W2Ta3N5 (Amm2, orthorhombic) by DFT-r2SCAN => a-axis length 2.877 Å, b-axis lattice constant 2.909 Å, c lattice constant 25.14 Å
Si5C (P-6m2, hexagonal), O_C, O doping level: 25% by DFT-PBEsol => a-axis length 3.635 Å, c lattice constant 17.78 Å, average distance from the impurity site to the 4 nearest atoms 2.046 Å, ΔV/V (per-atom volumes) 2.326 %
AlTi3C (Pm-3m, cubic) by DFT-r2SCAN => a-axis length 4.167 Å, calculated density 4.191 g/cm3, mean nearest-neighbour (NN) spacing 2.256 Å, mean interatomic distance between aluminum and its 12 nearest neighbouring atoms 2.946 Å; vs measured: a = 4.16 Å (perovskite)
BiTeO4 (P1, triclinic), As_Bi (site 3 of 3), 1 of 8 replaced by DFT-r2SCAN => a-axis length 5.648 Å, b-axis lattice constant 7.035 Å, c lattice constant 9.897 Å, average distance from the impurity site to the 5 nearest atoms 2.148 Å, ΔV/V (per-atom volumes) -0.056 %
B5N3PAs (Imm2, orthorhombic) by DFT-r2SCAN => a-axis length 2.863 Å, b-axis lattice constant 2.874 Å, c lattice constant 20.23 Å
ZnCoMn2 (P4mm, tetragonal), Cu_Co, 1 of 8 replaced by DFT-PBEsol (remark: doubtful) => a-axis length 2.825 Å, c lattice constant 5.705 Å, average distance from the impurity site to the 14 nearest atoms 2.625 Å, ΔV/V (per-atom volumes) 0.031 %
Ni5Pt3 (R3m, rhombohedral), Ag_Ni (site 3 of 5), Ag doping level: 20% by DFT-PBEsol => a-axis length 2.680 Å, c lattice constant 50.85 Å, average distance from the impurity site to the 12 nearest atoms 2.682 Å, ΔV/V (per-atom volumes) 5.406 %
Mo3TiS2Se6 (Cm, monoclinic) by r²SCAN+D3(BJ) => a-axis length 26.03 Å, b-axis lattice constant 3.299 Å, c lattice constant 5.747 Å